Computed values

[DFT-PBEsol] Fe₁₅Pd [Pm3̄m, no. 221]: DOS within ~0.4 eV of EF = 0.953 states/eV per atom, spin polarization ratio near the Fermi energy = 13.90 %, largest on-site spin moment = 2.399 Bohr magnetons
[DFT (r2SCAN)] YPt₅Ga₂ [Fmmm, no. 69]: DOS within ~0.4 eV of EF = 0.243 states/eV per atom
[DFT-PBEsol] Nb₂IrCo₃ [P6₃/mmc, no. 194], neutral Co vacancy, cell size N_atoms = 36: DOS within ~0.4 eV of EF = 1.306 states/eV per atom, spin polarization ratio near the Fermi energy = -1.06 %, net magnetic moment of the simulation cell (spin only) = 1.539 Bohr magnetons, largest on-site spin moment = 0.489 Bohr magnetons
[hybrid DFT (HSE06)] La2Pd3InSn4 [P-4m2], neutral In interstitial, 30-atom cell: DOS within ~0.4 eV of EF = 0.335 states/eV per atom
[DFT (LDA)] AgMnTiS₄ [Imma, no. 74], Pt dopant on an Ag site, 1 out of 4: DOS within ~0.4 eV of EF = 0.571 states/eV per atom, net magnetic moment of the simulation cell (spin only) = 0.027 Bohr magnetons, largest on-site spin moment = 2.627 Bohr magnetons
[hybrid DFT (HSE06)] Mn10Ge3Si3 [P-62m]: DOS within ~0.4 eV of EF = 0.332 states/eV per atom, spin polarization ratio near the Fermi energy = -38.38 %, largest on-site spin moment = 3.722 Bohr magnetons
[DFT (r2SCAN)] Mn₂CoGa [F4̄3m, no. 216], Cr dopant on a Ga site, 1 out of 8 (remark: doubtful: the run may have ended in a false, metastable or unconverged electronic or spin state): DOS within ~0.4 eV of EF = 0.567 states/eV per atom, spin polarization ratio near the Fermi energy = -20.98 %, net magnetic moment of the simulation cell (spin only) = 61.28 Bohr magnetons, largest on-site spin moment = 3.663 Bohr magnetons
[r2SCAN-L] NbWS3Te [Pm]: DOS within ~0.4 eV of EF = 0.454 states/eV per atom
[DFT (r2SCAN)] InGa₅N₅As [Cm, no. 8], Sn dopant on a Ga site (site 2 of 5), 1 out of 15: DOS within ~0.4 eV of EF = 0.068 states/eV per atom
[DFT-PBEsol] SrRuIrSi2 [I-4m2], Ag substituting for Ru, 1 in 5: DOS within ~0.4 eV of EF = 0.381 states/eV per atom
[MS-PBEl] LaCuNiGe₂ [Cmme, no. 67], Si dopant on a Ge site (5-fold site), 1 out of 12: DOS within ~0.4 eV of EF = 0.429 states/eV per atom
[optB88-vdW] Ta₂TeSe₂ [Pm, no. 6]: DOS within ~0.4 eV of EF = 0.402 states/eV per atom
[hybrid DFT (HSE06)] MgTiIrRh [F4̄3m, no. 216], neutral Ir vacancy, cell size N_atoms = 32: DOS within ~0.4 eV of EF = 0.252 states/eV per atom
[BLYP] MgAg₁₂Sn₃ [P4/mmm, no. 123], neutral Ag vacancy (site 1 of 5), cell size N_atoms = 32: DOS within ~0.4 eV of EF = 0.327 states/eV per atom
[BLYP] CoIrSi4 [P4/mmm], Au substituting for Ir, 1 in 4: DOS within ~0.4 eV of EF = 0.275 states/eV per atom
[DFT (LDA)] LaZnIn [P6₃mc, no. 186], Ag dopant on a Zn site, 1 out of 8: DOS within ~0.4 eV of EF = 0.586 states/eV per atom
[r2SCAN+SOC] La₂PdSi₃ [Fmmm, no. 69], neutral Si on the Pd site, cell size N_atoms = 24: DOS within ~0.4 eV of EF = 0.368 states/eV per atom
[rVV10] TaMo₃Se₆Te₂ [P3m1, no. 156], Sb dopant on a Mo site (site 2 of 3), 1 out of 9: DOS within ~0.4 eV of EF = 0.358 states/eV per atom, spin polarization ratio near the Fermi energy = -0.72 %, largest on-site spin moment = 0.138 Bohr magnetons
[BEEF-vdW] In2Al2N3P [Pm]: DOS within ~0.4 eV of EF = 0.052 states/eV per atom
[DFT-PBEsol] PtPd2Cu9 [P4/mmm], neutral Cu vacancy (site 1 of 4), 48-atom cell: DOS within ~0.4 eV of EF = 0.460 states/eV per atom
[r2SCAN+rVV10] Nb2Cr3Co [R-3m], Cu substituting for Co, 1 in 4: DOS within ~0.4 eV of EF = 1.175 states/eV per atom
[vdW-DF-cx] TaCuGa₂ [P4/mmm, no. 123], Hg dopant on a Ga site, 1 out of 16: DOS within ~0.4 eV of EF = 0.247 states/eV per atom
[HSE03] NbMo₅ [C2/m, no. 12]: DOS within ~0.4 eV of EF = 0.475 states/eV per atom
[DFT (r2SCAN)] La₂YRh₄Sb₃ [P4̄m2, no. 115], neutral Rh on the Sb site (5-fold site), cell size N_atoms = 30: DOS within ~0.4 eV of EF = 0.649 states/eV per atom